| Compound | Symmetry | Method | Average high-frequency dielectric constant | Long-wavelength refractive index n$_{∞}$ averaged over polarisation directions | Birefringence Δn (n$_{e}$ − n$_{o}$) |
|---|---|---|---|---|---|
| Ca2ZnO3 | P-3m1 | DFT-PBEsol | 4.322 | 2.079 | -0.046 |